With r2SCAN+rVV10, we obtain for phenol adsorbed on amorphous Si3N4, surface groups: 4.3 NH2/nm² + 4.3 NH/nm² (1.16 nm² cell) (remark: one patch of a glass that a learned potential made; the slab has a lower form) a closest H···N contact, H of the molecule to N of the surface of 1.67 Å, a closest O···H contact, O of the molecule to H of the surface of 2.20 Å, a Δd_max(O–H)/d_0 upon adsorption of 5 % and a total Bader charge of the adsorbed molecule of -0.07 e.
Calculations on antipolar orthorhombic (Pbca) HfO2 with Zr on 25% of the cation sites, with the dopants filling adjacent cation planes in turn, normal to the polar phase's a axis (stress-free, Hf24Zr8O64 cell) with r2SCAN+rVV10 yield an average Bader charge per Zr atom of 2.69 e, an average Bader charge per Hf atom of 2.73 e and an average Bader charge per O atom of -1.36 e.
Calculations on an O atom (bonded to 1 In and 2 Zn; 3.38 Å from the defect) at interstitial H (charge -1; as a hydroxyl; nearest metals Zn at 2.4 Å, In at 2.7 Å, Ga at 3.0 Å, Zn at 3.4 Å and Zn at 4.0 Å) in a-InGaZnO4 at a low density of 4.75 g/cm³ with r2SCAN (remark: not checked against measurements; a learned potential made the glass; metals trap two of the electrons, and in HSE06 such forms are almost never as stable as charge +1; includes a lasting rearrangement of the glass; without the cell's charged background, about 0.2 eV higher per unit of positive charge; with the core hole its sign may differ) yield an O 1s binding energy shift without final-state effects, relative to the O average in the defect-free film of -0.29 eV and an initial-state ΔBE(O 1s) vs. the same atom without the defect of -0.45 eV.
With r2SCAN+rVV10, we obtain for Sb(OEt)3 adsorbed on hydroxylated α-Al2O3(0001), with 15.3 bridging OH per nm² (coverage 0.73 per nm², intact) a shortest Sb(adsorbate)-O(surface) bond length of 2.56 Å, a min. d(H···O), H-bond with surface O-H as the donor of 1.79 Å and a largest Sb-O bond length change, adsorbed minus free molecule of 0.063 Å.
With r2SCAN+rVV10, we obtain for InCl3-adsorbed α-quartz SiO2 (0001) surface, 9.7 geminal silanol groups/nm² (coverage 0.70 per nm², intact) (remark: this method missed its lab check; counts from the monomer, though the vapour can be largely dimers) an adsorption energy (negative if bound) of -1.30 eV.
Calculations on a surface Rh atom (bonded to 9 Rh, and to Al of the adsorbate; level with the adsorbate-free surface's top heavy atom; one of 2 alike) beside reacted AlMe2(OiPr) (split into C4H10AlO (on Rh) and CH3 (on Rh)) on Rh(111) (clean surface) (coverage 1.01 per nm²) with RPBE ΔSCF on r2SCAN+rVV10 geometries (remark: its lab check passed, but had no case like this; other products may be lower) yield a Rh 3d5/2 binding energy (referenced to the Fermi level, calibrated to one measured line) of 306.81 eV and a ΔBE(Rh 3d5/2) vs. the substrate peak of -0.40 eV.
With RPBE//r2SCAN+rVV10, we obtain for the reaction Ge2H5* → GeH* + GeH4(g) (elimination from an adsorbed fragment; the group's GeH3 leaves with one of its own H atoms) at two bonded surface atoms (Ge-Ge2H5 and Ge-H) on H-covered Si(110) surface, apart from the reacting sites (1.25 nm² cell) (remark: not checked against measurements) a reaction energy including product desorption of 1.06 eV.
With LDA on r2SCAN+rVV10 geometries, we obtain for an La_Hf–V_O pair at the 180° domain wall lying in the (010) plane of the polar o-phase (Pca2₁) of HfO2 (with the tetragonal pattern kept and the polar layers in register, charge +1, defect at (0, 0, 0) and (-0.25, -0.25, -0.25) of the non-polar parent's cell, 3-fold O site, one defect per 53 Å² of wall, wall moving with oxygen staying in its cation tetrahedron) (remark: not checked against measurements) a pristine-wall migration barrier for the same area of wall of 0.191 eV.
With HSE06 on r2SCAN+rVV10 geometries, we obtain for a 5-layer stack of MoS2 in AbA BcB CbC BcB CaC stacking (sites lettered from the bottom, anions in capitals) (remark: not checked against measurements) a computed band-gap energy of 1.5 eV.
Calculations on EtCOOH adsorbed on bare anatase TiO2(101) (coverage 0.86 per nm², intact) with rev-vdW-DF2//r2SCAN+rVV10 yield an adsorption energy (negative if bound) of -1.24 eV.
With r2SCAN, we obtain for a Ga atom (neighbours O at 1.86, 1.90 and 1.98 Å; H at 1.55 Å; nearest metal Zn at 2.86 Å; 1.55 Å from the defect) at an O vacancy holding one H (charge -1; as H on metal; the missing O was bonded to 3 Ga; nearest metals In at 1.6 Å, Zn at 1.7 Å, In at 2.6 Å, Ga at 2.7 Å and Zn at 3.9 Å) in amorphous In-Ga-Zn oxide (In:Ga:Zn = 1:2:1) (remark: not checked against measurements; a learned potential made the glass; metals trap two of the electrons, and in HSE06 such forms are almost never as stable as charge +1; without the cell's charged background, about 0.2 eV higher per unit of positive charge; with the core hole its sign may differ) a Ga 1s binding energy shift without final-state effects, relative to the Ga average in the defect-free film of 0.01 eV and an initial-state ΔBE(Ga 1s) vs. the same atom without the defect of -0.31 eV.
Calculations on the band of the Si-H stretch of SiH bonded to three Si (2 modes per cell) at the reacting site before the step Si-H* + HfBr4 → Si-HfBr3* + HBr on 2×1-reconstructed (100) face of silicon with one hydrogen atom chemisorbed on every dimer atom (1.2 nm² cell) with r2SCAN+rVV10 yield a harmonic freq. (intensity-weighted avg.) of 2156 cm-1, an anharmonicity-corrected wavenumber (Morse model) of 2075 cm-1 and a harmonic frequency of the deuterated isotopologue (D replacing H) of 1551 cm-1.